Formula, Case, Functional, Remark, Fermi level above the conduction band edge (undoped host with as many electrons in rigid bands) [eV], Density of states at the Fermi level (undoped host with as many electrons in rigid bands) [per eV per cm³]
"Ga-site-doped GaN (P63mc, [Si]/([Si]+[Ga]) = 2.78%, N_Si = 1.2×10²¹ cm⁻³)", "periodically doped with neutral impurities, r2SCAN cell parameters from before doping, excluding SOC", HSE06 on r2SCAN geometries, not checked against measurements, 1.329, 2e+21